Simulation summary

When a lanthanum substitutional on strontium in cubic perovskite strontium ferrate(IV) (on 1 of 7 sublattice sites) is calculated with PBEsol+DMFT, the largest lasting moment of a d shell in the paramagnet is 3.818 μB and the largest instantaneous moment of a d shell is 3.970 μB. When the (0001) surface of Sn₂V in No. 181 (7.3-Å-thick slab) is calculated with PBEsol+DMFT, the largest lasting moment of a d shell in the paramagnet is 2.942 μB and the largest instantaneous moment of a d shell is 3.273 μB. When Fe₆BGe₂ in No. 189 is calculated with PBEsol+DMFT, the largest lasting moment of a d shell in the paramagnet is 1.622 μB and the largest instantaneous moment of a d shell is 2.196 μB. When a platinum substitutional on molybdenum in gamma-molybdenum monocarbide in No. 187 (on 1 of 18 sublattice sites) is calculated with PBEsol+DMFT, the largest lasting moment of a d shell in the paramagnet is 0.109 μB and the largest instantaneous moment of a d shell is 1.710 μB. We ran PBEsol+DMFT on the (100) surface of CrCuSrAs₂ in No. 119 (6.0-Å-thick slab) and found that its largest lasting moment of a d shell in the paramagnet is 3.774 μB and its largest instantaneous moment of a d shell is 3.951 μB. We ran PBEsol+DMFT on Al₂Pt₂Co₁₀WNb in No. 44 and found that its largest lasting moment of a d shell in the paramagnet is 0.587 μB, its largest instantaneous moment of a d shell is 1.735 μB and its mass enhancement of the quasiparticles is 1.723. When a rhodium substitutional on platinum (3-fold site) in Pt₂S₃ (platinum sesquisulfide) in No. 166 (on 1 of 12 sublattice sites) is calculated with PBEsol+DMFT, the largest lasting moment of a d shell in the paramagnet is 0.083 μB and the largest instantaneous moment of a d shell is 1.254 μB. When a titanium substitutional on calcium (11-fold site) in Ca₃SiO in No. 74 (Ti doping level: 16.7%) is calculated with PBEsol+DMFT, the largest lasting moment of a d shell in the paramagnet is 1.800 μB and the largest instantaneous moment of a d shell is 2.157 μB.